{"formula": "La8Sn5P", "sg": "I-4", "case": "Pb substituting for Sn (site 1 of 2), 1 in 10", "xc": "r²SCAN+SOC", "substitutional energy [eV]": 0.13}
{"formula": "Ba3O9Ti2Zr", "sg": "Amm2", "case": "S substitutional on O (S_{O}) (next to 1 Ti), on 1 of 18 sublattice sites", "xc": "r²SCAN+D3(BJ)-ATM", "substitutional energy [eV]": 3.46}
{"formula": "double perovskite AlO6Sr2Ta", "sg": "Fm-3m", "case": "Rb substitutional on Sr (Rb_{Sr}), on 1 of 8 sublattice sites", "xc": "r²SCAN+D3(BJ)-ATM", "substitutional energy [eV]": 5.34}
{"formula": "Nb5Ru", "sg": "C2/m", "case": "Sc substituting for Nb (site 1 of 3), 1 in 20", "xc": "hybrid DFT (HSE06)", "remark": "doubtful: it includes the strain energy of another functional's geometry", "substitutional energy [eV]": 0.23}